At the r2SCAN level, LaY2Co6 in P6/mmm shows a field gradient Vzz (Co) of 3.09 ×10²¹ V/m², a field gradient's asymmetry (Co) of 0.52, a quadrupole coupling size (Co) of 31.4 MHz and a highest NQR line (Co) of 6.53 MHz.